DFT results

restructured clean m-ZrO2(001) after substituting 2 F for each of 11.2 O atoms per nm², 1.07 nm² surface cell by r2SCAN+rVV10 (remark: a rebuilt layer, which a real surface needn't reach; from a provisional projection) => mean F-Zr ICOHP for added fluorine bonded to 2 Zr -3.73 eV, average covalent bond order ICOBI between F and Zr for newly added F bonded to 2 Zr 0.40